First-principles data

an Al vacancy near the interface of Al2O3 on Al0.25Ga0.75N(0001), 3.4 Å into the Al0.25Ga0.75N from interface 1, the Ga face, (0001), of Al0.25Ga0.75N against Al2O3, at a site bonded to 4 N
functional: HISS
remark: one site in one model; the defect moves or rebonds away from this site; the same calculation in HSE06 missed its lab check
thermodynamic charge transition level ε(+4/+3) referenced to the Al0.25Ga0.75N valence band maximum: 0.85 eV